Simulation summary

Q: What does PBEsol+SOC give for monoclinic VH<sub>4</sub>O<sub>2</sub>BrCl (space group #8) (remark: not the ground state; doubtful)?
A: The electron effective mass m* is 1.22 m_0.

Q: What does AM05 give for tetragonal Ga<sub>3</sub>B<sub>4</sub>P<sub>7</sub> (space group #119)?
A: The electron effective mass m* is 0.34 m_0.

Q: What does LDA (VWN) give for cubic perovskite CsHgF<sub>3</sub> (-3.6% biaxial strain in the (111) plane)?
A: The electron effective mass m* is 0.31 m_0.

Q: What does PBEsol give for stannite copper cadmium germanium sulfide?
A: The electron effective mass m* is 0.08 m_0.

Q: What does vdW-DF2 give for monoclinic Rb<sub>2</sub>LiIrI<sub>5</sub>Br (space group #8)?
A: The electron effective mass m* is 0.93 m_0.

Task: estimate the TASK result for Cd4HgSSe4 (space group R3m).
Answer: electron effective mass m* 0.12 m_0

Task: estimate the HSE06 result for monoclinic Na<sub>3</sub>Tl<sub>2</sub>Br<sub>5</sub> (space group #12) (remark: doubtful).
Answer: electron effective mass m* 0.68 m_0

Q: What does PBEsol+D3(BJ) give for tetragonal ordered Cs<sub>1.5</sub>Rb<sub>0.5</sub>S (space group #115)?
A: The electron effective mass m* is 0.34 m_0.

Task: estimate the LAK result for trigonal Al<sub>3</sub>PAs<sub>2</sub> (space group #156).
Answer: electron effective mass m* 0.41 m_0

Task: estimate the r²SCAN result for orthorhombic MgGaAsO (space group #29).
Answer: electron effective mass m* 0.20 m_0

Q: What does r²SCAN give for tetragonal ordered Zn<sub>0.4</sub>Cd<sub>0.6</sub>Te (space group #119)?
A: The electron effective mass m* is 0.10 m_0.

Task: estimate the MVS result for tetragonal Rb<sub>2</sub>GeCl<sub>5</sub>Br (space group #107).
Answer: electron effective mass m* 0.64 m_0

Q: What does r²SCAN+rVV10 give for tetragonal Au<sub>2</sub>ZnSiTe<sub>4</sub> (space group #82) (remark: doubtful: the gap is so narrow that the bands may be inverted)?
A: The electron effective mass m* is 0.03 m_0.

Q: What does r²SCAN give for orthorhombic ordered GaP<sub>0.25</sub>As<sub>0.25</sub>Sb<sub>0.5</sub> (space group #25)?
A: The electron effective mass m* is 0.04 m_0.

Q: What does PBEsol give for monoclinic lithium hexafluoroniobate (LiNbF<sub>6</sub>) (space group #12) (remark: doubtful)?
A: The electron effective mass m* is 6.23 m_0.

Task: estimate the r²SCAN result for rhombohedral Ba<sub>3</sub>Ga<sub>4</sub>O<sub>9</sub> (space group #166).
Answer: electron effective mass m* 0.25 m_0

Task: estimate the rMS-RPBEl result for LiTaRuGe (space group F-43m).
Answer: electron effective mass m* 0.37 m_0

Task: estimate the PBEsol result for monoclinic ordered Ac<sub>2</sub>NOBr<sub>0.5</sub>Cl<sub>0.5</sub> (space group #8).
Answer: electron effective mass m* 0.32 m_0

Task: estimate the vdW-DF3-opt1 result for tetragonal K<sub>2</sub>InH<sub>5</sub> (space group #123).
Answer: electron effective mass m* 0.40 m_0

Q: What does HSE06+D3(BJ) give for monoclinic BiSb<sub>3</sub>S<sub>4</sub>Se<sub>2</sub> (space group #8)?
A: The electron effective mass m* is 0.22 m_0.

Q: What does PBEsol give for trigonal Rb<sub>6</sub>OTe<sub>2</sub> (space group #164)?
A: The electron effective mass m* is 0.25 m_0.

Task: estimate the mBEEF result for monoclinic ScBiSe<sub>3</sub> (space group #11).
Answer: electron effective mass m* 0.77 m_0

Task: estimate the r²SCAN+D3(BJ)-ATM result for NaAgIn2S2Te2 (space group C2).
Answer: electron effective mass m* 0.17 m_0

Task: estimate the PBEsol result for cubic Sc<sub>2</sub>GeSe<sub>4</sub> (space group #227).
Answer: electron effective mass m* 0.56 m_0